Calculations on Li11TiP5 [Cm] with r2SCAN yield a hole mass (along b) of 0.30 m_e, a hole mass (at 3° from a) of 1.7 m_e and a hole mass (at 3° from the normal to the ab plane) of 3.1 m_e.